gas-phase reaction Mo(OH)2F4 + H2O → Mo(OH)3F3 + HF
functional: transition-state theory with Eckart tunneling on PW6B95-D3(BJ)//ωB97X-D3(BJ)
remark: the same calculation in ωB97M-V missed its lab check on rates
log10 of the high-pressure-limit rate constant (cm³ molecule⁻¹ s⁻¹) at 100 °C: -21.6
log10 of the high-pressure-limit rate constant (cm³ molecule⁻¹ s⁻¹) at 200 °C: -20.1
log10 of the high-pressure-limit rate constant (cm³ molecule⁻¹ s⁻¹) at 300 °C: -19.1
log10 of the high-pressure-limit rate constant (cm³ molecule⁻¹ s⁻¹) at 400 °C: -18.3

bimolecular gas-phase exchange Sn(CH3)4 + SiH2Cl2 → Sn(CH3)3Cl + SiH2ClCH3
functional: transition-state theory with Eckart tunneling on r2SCAN-D4//ωB97X-D3(BJ)
remark: not checked against measurements; part of the path wasn't followed, so the barrier may be higher
log10 of the high-pressure-limit rate constant (cm³ molecule⁻¹ s⁻¹) at 100 °C: -35.8
log10 of the high-pressure-limit rate constant (cm³ molecule⁻¹ s⁻¹) at 200 °C: -31.4
log10 of the high-pressure-limit rate constant (cm³ molecule⁻¹ s⁻¹) at 300 °C: -28.5
log10 of the high-pressure-limit rate constant (cm³ molecule⁻¹ s⁻¹) at 400 °C: -26.4

gas-phase insertion TaH3Cp2 + GeH2 → TaH2(GeH3)Cp2
functional: transition-state theory with Eckart tunneling on ωB97M-V//ωB97X-D3(BJ)
remark: this method missed its lab check on rates; in ωB97M-V at 300 °C it's limited by collisions, so only an upper bound; overstated, as the saddle lies below the reactants; may be far slower at low pressure
log10 of the high-pressure-limit rate constant (cm³ molecule⁻¹ s⁻¹) at 100 °C: -9.5
log10 of the high-pressure-limit rate constant (cm³ molecule⁻¹ s⁻¹) at 200 °C: -9.5
log10 of the high-pressure-limit rate constant (cm³ molecule⁻¹ s⁻¹) at 300 °C: -9.5
log10 of the high-pressure-limit rate constant (cm³ molecule⁻¹ s⁻¹) at 400 °C: -9.4

gas-phase protolysis Nb((CH3)3CN)(N(CH3)2)3 + (CH3)3CNH2 → Nb((CH3)3CNH)((CH3)3CN)(N(CH3)2)2 + HN(CH3)2
functional: transition-state theory with Eckart tunneling on PW6B95-D3(BJ)//ωB97X-D3(BJ)
remark: the same calculation in ωB97M-V missed its lab check on rates
log10 of the high-pressure-limit rate constant (cm³ molecule⁻¹ s⁻¹) at 100 °C: -18.9
log10 of the high-pressure-limit rate constant (cm³ molecule⁻¹ s⁻¹) at 200 °C: -18.4
log10 of the high-pressure-limit rate constant (cm³ molecule⁻¹ s⁻¹) at 300 °C: -18.1
log10 of the high-pressure-limit rate constant (cm³ molecule⁻¹ s⁻¹) at 400 °C: -17.8

gas-phase reaction Ni(CH2CHCH2)2 + CH3SH → Ni(CH2CHCH2)(CH3S) + CH3CHCH2
functional: transition-state theory with Eckart tunneling on r2SCAN-D4//ωB97X-D3(BJ)
remark: the same calculation in ωB97M-V missed its lab check on rates
log10 of the high-pressure-limit rate constant (cm³ molecule⁻¹ s⁻¹) at 100 °C: -16.0
log10 of the high-pressure-limit rate constant (cm³ molecule⁻¹ s⁻¹) at 200 °C: -15.6
log10 of the high-pressure-limit rate constant (cm³ molecule⁻¹ s⁻¹) at 300 °C: -15.4
log10 of the high-pressure-limit rate constant (cm³ molecule⁻¹ s⁻¹) at 400 °C: -15.2

gas-phase reaction SiBr2F2 + HF → SiBrF3 + HBr
functional: transition-state theory with Eckart tunneling on PBE0-D3(BJ)//ωB97X-D3(BJ)
remark: the same calculation in ωB97M-V missed its lab check on rates
log10 of the high-pressure-limit rate constant (cm³ molecule⁻¹ s⁻¹) at 100 °C: -27.3
log10 of the high-pressure-limit rate constant (cm³ molecule⁻¹ s⁻¹) at 200 °C: -24.3
log10 of the high-pressure-limit rate constant (cm³ molecule⁻¹ s⁻¹) at 300 °C: -22.3
log10 of the high-pressure-limit rate constant (cm³ molecule⁻¹ s⁻¹) at 400 °C: -20.9

reaction of Si(CH3)2(N(CH3)2)(OCH3) with CH3OH in the gas phase to give Si(CH3)(N(CH3)2)(OCH3)2 and CH4
functional: transition-state theory with Eckart tunneling on ωB97M-V//ωB97X-D3(BJ)
remark: this method missed its lab check on rates
log10 of the high-pressure-limit rate constant (cm³ molecule⁻¹ s⁻¹) at 100 °C: -39.0
log10 of the high-pressure-limit rate constant (cm³ molecule⁻¹ s⁻¹) at 200 °C: -34.1
log10 of the high-pressure-limit rate constant (cm³ molecule⁻¹ s⁻¹) at 300 °C: -30.9
log10 of the high-pressure-limit rate constant (cm³ molecule⁻¹ s⁻¹) at 400 °C: -28.6

the gas-phase oxidative addition PtCl2(CO)2 + HF → PtHCl2F(CO)2
functional: transition-state theory with Eckart tunneling on PW6B95-D3(BJ)//ωB97X-D3(BJ)
remark: the same calculation in ωB97M-V missed its lab check on rates; a far lower saddle may exist; may be far slower at low pressure
log10 of the high-pressure-limit rate constant (cm³ molecule⁻¹ s⁻¹) at 100 °C: -54.9
log10 of the high-pressure-limit rate constant (cm³ molecule⁻¹ s⁻¹) at 200 °C: -46.0
log10 of the high-pressure-limit rate constant (cm³ molecule⁻¹ s⁻¹) at 300 °C: -40.2
log10 of the high-pressure-limit rate constant (cm³ molecule⁻¹ s⁻¹) at 400 °C: -36.1

bimolecular gas-phase exchange RhF6 + BCl3 → RhClF5 + BCl2F
functional: transition-state theory with Eckart tunneling on r2SCAN-D4//ωB97X-D3(BJ)
remark: not checked against measurements; in ωB97M-V at 300 °C it's limited by collisions, so only an upper bound; overstated, as the saddle lies below the reactants; the pair may be trapped as a complex
log10 of the high-pressure-limit rate constant (cm³ molecule⁻¹ s⁻¹) at 100 °C: -15.0
log10 of the high-pressure-limit rate constant (cm³ molecule⁻¹ s⁻¹) at 200 °C: -14.6
log10 of the high-pressure-limit rate constant (cm³ molecule⁻¹ s⁻¹) at 300 °C: -14.3
log10 of the high-pressure-limit rate constant (cm³ molecule⁻¹ s⁻¹) at 400 °C: -14.1

gas-phase reaction MoO2Br2 + Si(NH2)(OSiH3)3 → MoO(OSi(OSiH3)3)(NH2)Br2, second reactant: a molecular model of an amino group on oxide; surface modeled: silicon oxynitride
functional: transition-state theory with Eckart tunneling on r2SCAN-D4//ωB97X-D3(BJ)
remark: not checked against measurements; another of the model's groups binds in the highest saddle, which may lie too low
log10 of the high-pressure-limit rate constant (cm³ molecule⁻¹ s⁻¹) at 100 °C: -20.9
log10 of the high-pressure-limit rate constant (cm³ molecule⁻¹ s⁻¹) at 200 °C: -20.4
log10 of the high-pressure-limit rate constant (cm³ molecule⁻¹ s⁻¹) at 300 °C: -20.1
log10 of the high-pressure-limit rate constant (cm³ molecule⁻¹ s⁻¹) at 400 °C: -19.8

gas-phase reaction W(CH3O)2Br3 + CH3OH → W(CH3O)3Br2 + HBr
functional: transition-state theory with Eckart tunneling on r2SCAN-D4//ωB97X-D3(BJ)
remark: the same calculation in ωB97M-V missed its lab check on rates; overstated, as the saddle lies below the reactants; strong spin-orbit coupling is left out
log10 of the high-pressure-limit rate constant (cm³ molecule⁻¹ s⁻¹) at 100 °C: -13.8
log10 of the high-pressure-limit rate constant (cm³ molecule⁻¹ s⁻¹) at 200 °C: -14.0
log10 of the high-pressure-limit rate constant (cm³ molecule⁻¹ s⁻¹) at 300 °C: -14.1
log10 of the high-pressure-limit rate constant (cm³ molecule⁻¹ s⁻¹) at 400 °C: -14.1

gas-phase CH3OH activation by Co(CO)3 through oxidative addition to yield CoH(CH3O)(CO)3
functional: transition-state theory with Eckart tunneling on PBE0-D3(BJ)//ωB97X-D3(BJ)
remark: the same calculation in ωB97M-V missed its lab check on rates; may be far slower at low pressure
log10 of the high-pressure-limit rate constant (cm³ molecule⁻¹ s⁻¹) at 100 °C: -27.5
log10 of the high-pressure-limit rate constant (cm³ molecule⁻¹ s⁻¹) at 200 °C: -24.6
log10 of the high-pressure-limit rate constant (cm³ molecule⁻¹ s⁻¹) at 300 °C: -22.7
log10 of the high-pressure-limit rate constant (cm³ molecule⁻¹ s⁻¹) at 400 °C: -21.3